Simulation summary

DFT-r2SCAN run on oxygen-deficient ferroelectric o-phase ZrO2 (Pca2_1), uncompensated, O-site vacancy fraction 3.12%, (111) film at +2% biaxial strain, Zr32O62 cell, uniform polarization reversal through the tetragonal structure (remark: not checked against measurements) finished: energy barrier for polarization reversal = 30.8 meV per formula unit, energy of the polarization-reversed state with respect to the starting state, for a fixed dopant arrangement = 2.4 meV per formula unit, half of the polarisation reversal 2P_s along the c-axis = 47.4 μC cm⁻²
RPBE//rev-vdW-DF2 run on reaction HfCpCl3* + H* → HfCl3* + CpH* on Si-terminated HfSi(210) (axes b < c < a) (remark: this method puts whole depositions too far uphill) finished: reaction energy for separately adsorbed reactants and products = 0.47 eV
DFT-PBEsol run on a CuInP2S6-type monolayer of CuScP2Se6, in a form with no polar shift, on the polar form's lattice (remark: not checked against measurements) finished: relative energy with respect to the polar structure = 8.15 meV per 10-atom cell
DFT-PBEsol run on tetragonal (P42/nmc) Hf0.5Zr0.5O2 co-doped with 9.38 at.% Ga and 9.38 at.% P (cation basis), stress-free, one quasi-random Hf13Zr13Ga3P3O64 cell (remark: the same calculation in r2SCAN+rVV10 missed its lab check; the tetragonal cell is distorted, and is tetragonal only on average) finished: relative energy (monoclinic phase = 0) = -11.7 meV per formula unit
ωB97M-V/C-PCM//B3LYP-D4 run on neutral Sn–O bond hydrolysis in Sn(OH)3–OSn(OH)3 (SnO2 cluster model) in water, 4 further explicit waters, in pure water, hydrolysis (remark: this method missed its lab check; includes the metal's uptake of water; the metal may hold too few waters; forms with a further bridge, which can be much lower, were left out) finished: reactant-complex free energy at 25 °C, referenced to the free reactants = -110.1 kJ mol⁻¹, TS ΔG relative to infinitely separated reactants, Sn-O cleavage and H transfer, 25 °C = -61.5 kJ mol⁻¹, ΔG of the product complex vs. separated reactants (25 °C) = -81.4 kJ mol⁻¹
rev-vdW-DF2 run on the reaction CH3NC* → CH3N* + C* on Sc/Si-terminated ScSi(010) (axes c < a < b) finished: r(C···N) of the scissile bond in the transition structure = 2.31 Å, ν_imag of the transition state (magnitude, slab frozen) = 289 cm-1, q_ads(TS), net Bader charge = -2.67 e, ZPE difference between transition state and initial state = -0.07 eV
DFT-r2SCAN run on ZrB2 [P6/mmm], Cr migration by the vacancy mechanism, on Zr's site, paired with a vacancy of Zr finished: net Bader charge of the Cr atom in the transition state = 0.85 e, magnetic moment of Cr at the transition state = 2.45 Bohr magnetons, relaxation volume at the saddle point = -2.7 Å^3, nearest chromium-boron distance at the transition state = 2.34 Å, nearest chromium-zirconium distance at the transition state = 2.63 Å
r2SCAN+rVV10 run on α-cristobalite SiO2(101) with a single-silanol density of 4.9 nm⁻², reaction Zn-O-H* + LaCp3 → Zn-O-La(C5H5)2* + CpH (next cycle's ligand exchange; following O-H* + ZnMe2 → O-ZnMe* + CH4 and then O-ZnMe* + H2O → O-Zn(OH)* + CH4; the grafted Zn is bonded to one O and one OH of the surface), 1.63 nm² cell (remark: not checked against measurements; includes a rearrangement of the surface; other bonds change too) finished: energy change on reactant adsorption (adsorbed minus separated) = -1.66 eV
DD-PBE0 run on interstitial O in amorphous In-Ga-Zn-O with an In:Ga:Zn atomic ratio of 5:1:6, at a site where it rests at charge 0 as a peroxide ion, with O bonded to Zn at 1.97 Å, Zn at 1.99 Å, and O bonded to In at 2.15 Å, In at 2.24 Å (remark: a learned potential made the glass; not checked against measurements, and a related check on crystals missed; a single hole may be bound too weakly; one site in one model; a lower form of another sort isn't counted) finished: trap depth Ec − Et (0/-) = 0.21 eV
r2SCAN+rVV10//rev-vdW-DF2 run on RuCl2(CO)3 adsorbed on Ru(0001) already carrying 7.9 O adatoms per square nanometre, 1.02 nm² cell (remark: the same calculation in rev-vdW-DF2 missed its lab check on clean surfaces; an adsorbed state may be short-lived; it may split as it lands) finished: change in adsorption energy relative to the clean surface (positive = weaker binding) = 1.99 eV
DFT-HSE06 run on N_O with added H near the a-HfO2/a-InGaZn4O7 interface, 0.5 Å into the amorphous InGaZn4O7 from interface 1 (remark: one site in one model; the defect moves or rebonds away from this site; the passivant doesn't stay bonded at the defect; includes a wider rearrangement of the stack; its depth differs with its charge; not checked against measurements) finished: H binding energy at fixed charge state q = +3 (free-atom reference, positive = bound) = 3.28 eV
DFT-r2SCAN run on amorphous Ga2O3 (a-Ga2O3), Ga atom (bonded to 5 O at 1.84 to 2.10 Å), defect-free, quenched sample 6 (remark: such values missed their lab check; a learned potential made the glass; the sign means little, as η is near 1) finished: nuclear quadrupole coupling constant C_Q of ⁷¹Ga = 15.1 MHz, quadrupolar asymmetry parameter ηQ = 0.99
HSE06 on r2SCAN+rVV10 geometries run on anion-doped polar o-ZrO2 with 3.12% of the anion sites occupied by N and 1.56% of the O sites vacant as charge compensation, (001) film at +2% biaxial strain, Zr32O61N2 cell, lowest unconstrained path found for polarization reversal in 32 formula units (remark: not checked against measurements; the path passes a structure below both polar states) finished: energy barrier for polarization reversal = 6.4 meV per formula unit
r2SCAN on HSE06 geometries run on monoclinic O2Zr, N dopant on an O site next to a Sc dopant on a Zr site, charge +1, spin 1/2, on the O site with 3 Zr at a mean 2.09 Å, about C1 symmetry, nucleus: O with 2 Zr at 2.03 to 2.12 Å and 1 Sc at 2.12 Å, 2.65 Å from the atom with the most spin (remark: in a test radical the isotropic part was over 25% off the all-electron value) finished: isotropic ¹⁷O hyperfine constant A_iso = -6.58 MHz, anisotropic ¹⁷O hyperfine coupling constant b (A∥ = a + 2b) = -4.04 MHz
LDA on r2SCAN+rVV10 geometries run on 6-cation-layer free-standing (0001) slab of hexagonal wurtzite ZnO (P63mc), 2×2 cell, with 1 × (NH2⁻ added on the positive face and H⁺ added on the negative face) per 36 Å² cell (remark: not checked against measurements; unsure, as the film's gap is nearly or fully closed in r2SCAN+rVV10; includes the effect of the field from its faces' net charge; the bare film is only metastable) finished: reaction energy ΔE per +/− charge pair deposited on the surfaces of the adsorbate-free slab, with NH3 as reactant (negative if downhill) = -3.087 eV
DFT-HSE06 run on Ge dangling bond backed by Si_2Ge, with added Cl, in the interface region of SiO2 on a strain-relaxed Si0.5Ge0.5(001) substrate, 0.9 Å into the Si0.5Ge0.5 from interface 1 (remark: one site in one model; the site was built around H, so may be tight; a lower structure may be missing; not checked against measurements) finished: Cl binding energy at fixed charge state q = 0 (free-atom reference, positive = bound) = 3.34 eV, Cl binding energy Eb (free-atom reference, EF at the Si0.5Ge0.5 VBM, positive = bound) = 3.34 eV, energy cost of removing the bound Cl as a free atom with EF at mid-gap of Si0.5Ge0.5 = 3.18 eV, energy gain on capture of a neutral Cl atom from vacuum (Fermi level at the Si0.5Ge0.5 conduction-band minimum, positive if exothermic) = 2.72 eV